First-principles data

[G0W0 with spin-orbit coupling] monoclinic BaSeS in Cc, #9: theoretical E_gap = 2.76 eV
[DD-r2SCANH with spin-orbit coupling] RbLuSn2O6 in C2/m: theoretical E_gap = 5.77 eV
[HSE06+D3] orthorhombic ordered CdI0.5Br1.5 in Pmn2_1, #31: theoretical E_gap = 2.72 eV
[DFT-HSE06] Hg3ZrTe2Br6 in P21/c: theoretical E_gap = 3.10 eV
[r2SCAN+rVV10] cubic BaKAs in F-43m, #216: theoretical E_gap = 1.27 eV
[DFT-HSE06] monoclinic Li11Si6As5Te22 in C2, #5: theoretical E_gap = 1.42 eV
[DD-r2SCANH with spin-orbit coupling] tetragonal AlCuSi2As4 in I-4, #82: theoretical E_gap = 1.36 eV
[DFT-HSE06] hexagonal BaLiP in P6_3/mmc, #194: theoretical E_gap = 1.67 eV